First-principles data

Calculations on Al3AuSc2 in R-3m with rSCAN yield a density of states within about 0.2 eV of the Fermi energy of 0.735 states/eV per atom.
Calculations on Ga2Sb2SeSTe4 in P2/m with r2SCAN+D3(BJ) (remark: doubtful) yield a density of states within about 0.2 eV of the Fermi energy of 0.386 states/eV per atom.